{"formula": "baddeleyite (ZrO₂)", "case": "Os incorporated on the Zr sublattice (Os_Zr), charge 0, spin 1, about C1 symmetry, nucleus: Zr with 7 O at 2.05 to 2.26 Å, 3.19 Å from the atom with the most spin", "xc": "PBEsol on HSE06 geometries", "remark": "hardly checked against measurements for such a metal; the isotropic part is numerically unsure by about 3 MHz; the isotropic part lacks core polarization", "⁹¹Zr Fermi contact term A_iso [MHz]": -12.0}